{"formula": "tetragonal Na2CaOF2", "sg": "P4/mmm, no. 123", "case": "lanthanum replacing calcium, under +1% of biaxial strain in the (001) plane (on the ordered crystal's own axes), 1 in 4", "xc": "MS2", "calculated largest eigenvalue gap in the neighborhood of the Fermi level [eV]": 2.055, "calculated electronic gap between occupied and empty levels [eV]": 0.000}
{"formula": "monoclinic Zn2SnSiN4", "sg": "Pc, no. 7", "xc": "DFT (PBE)", "direction-averaged hole mass mh (harmonic mean) [m₀]": 0.924}
{"formula": "HfSi2GeO8", "sg": "P-1", "xc": "DFT (r2SCAN)", "remark": "doubtful: it includes the strain energy of another functional's geometry", "formation energy from the elements [eV/atom]": -2.79}
{"formula": "Ti2CN", "sg": "R-3m", "case": "(11-20) surface, 6.0 Å film", "xc": "DFT (LDA)", "average nearest-neighbor distance [Å]": 1.988, "film thickness t from the outermost nuclear positions [Å]": 4.509, "closest atom–atom distance [Å]": 1.958}
{"formula": "half-Heusler lithium zinc arsenide", "xc": "PBEsol+D3", "V/N [Å³ per atom]": 16.6}
{"formula": "trigonal Sn4SiGe3", "sg": "P3m1, no. 156", "case": "manganese replacing silicon, under +3% of biaxial strain in the (0001) plane (on the ordered crystal's own axes), 1 in 4", "xc": "DFT (LDA)", "DOS within ~0.4 eV of EF [states/eV per atom]": 0.236, "spin polarisation in the vicinity of the Fermi level [%]": 4.46, "net μ_spin per cell [μB]": 3.566, "largest local magnetic moment (spin contribution) [μB]": 3.720}
{"formula": "chalcopyrite ZnGeAs2", "sg": "I-42d", "observed": "a = 5.672, c = 11.153 Å (chalcopyrite, 298 K), density 5.32 g/cm³ (chalcopyrite)", "xc": "DFT (LDA)", "cell parameter a [Å]": 5.596, "lattice parameter c [Å]": 11.09, "calculated density [g/cm3]": 5.506, "average nearest-neighbor distance [Å]": 2.410, "closest atom–atom distance [Å]": 2.405}
{"formula": "orthorhombic Ga3P2As", "sg": "Imm2, no. 44", "case": "(100) facet, 7.8 Å film", "xc": "DFT (PBE)", "IP [eV]": 5.23}